trigonal GaNiLiCl6 [P-31c] by MACE-MPA-0 (machine-learned potential) (remark: not the ground state) -> cell volume per atom 19.8 Å3/atom